Within r2SCAN, a dilute Y solute in C54 TiGe2 (Fddd) (remark: it replaces Ti; with a chemical potential of -1.33 eV for the replaced atom) is found to have a heat of solution from its element of -0.53 eV.